[HISS] MgBaN12 (space group #22) (remark: doubtful: the cell and its end members may not have kept one structure): BaN6–MgN6 mixing energy (Fddd endmembers as reference) = 58.29 meV atom⁻¹